First-principles data

[r2SCAN+rVV10] Ba3Bi2 (Pnma): net spin moment = 0.0 μB/atom
[r2SCAN+U] Ni₂O₅Se (I4₁/amd, No. 141): net spin moment = 0.0 μB/atom